Simulation summary

GFN1-xTB (tight binding) run on Ge₃Si₄C₃ (#8), under 16 GPa (remark: doubtful: the k-mesh, or the interpolation on it, may be too coarse) finished: D(E) averaged from about 0.2 eV below to about 0.2 eV above EF = 0.159 states/eV per atom